GGA-PBEsol run on MoCrSb4 (space group P2), same cell size and shape as MoCrBi4 finished: mean NN distance = 2.779 angstrom, average nearest-neighbor distance at the 6-coordinate Sb site = 3.028 angstrom
MACE-MPA-0 (machine-learned potential) run on perovskite LaScO3, [100] axis strained uniaxially by +4.5% (remark: without LO-TO splitting) finished: highest-frequency Γ mode without LO–TO splitting = 606 1/cm
r²SCAN run on ZrCo3B2 (space group P6/mmm) finished: DOS near EF (about ±0.2 eV) = 0.492 states/eV per atom
r²SCAN run on Ba2TiSnO6 (space group Fm-3m) finished: volume per atom = 13.4 Å3/atom
MACE-MPA-0 (machine-learned potential) run on NbCrN2 (space group P-6m2) finished: lowest zone-center optical phonon frequency (negative if imaginary) = 162.3 1/cm
r²SCAN run on SnSi5C2Ge4 (space group Cm) finished: DOS near EF (about ±0.4 eV) = 0.045 states/eV per atom
DFT-LDA run on Zr4CN3 (space group Cmmm), [001] axis strained uniaxially by -1% finished: computed bandgap = 0.00 eV
PBE+D3(BJ) run on VSn2Se6 (space group P-3m1), [1-100], [0001] shear strain component = +1.12% finished: total magnetic moment per atom = 0.13 μ_B/atom